First-principles data

Q: What does MACE-MPA-0 (machine-learned potential) give for CoCu (space group P-3m1)?
A: The shear modulus (VRH average) is 67.48 GPa, the Young's modulus (Voigt–Reuss–Hill average) is 177.3 GPa, the frequency of the highest optical mode at Γ in the computed cell is 249.3 cm^-1 and the energy difference ΔE with respect to the P63/mmc ordered configuration is -82.02 meV per atom.

Q: What does PET-OMat-S (machine-learned potential) give for CdFeO2 (space group P4/mmm)?
A: The shear modulus (VRH average) is 33.91 GPa, the Young's modulus (Voigt–Reuss–Hill average) is 93.79 GPa, the elastic constant C11 is 182.1 GPa, the elastic constant C12 is 90.81 GPa, the elastic constant C13 is 122.6 GPa and the elastic constant C33 is 167.5 GPa.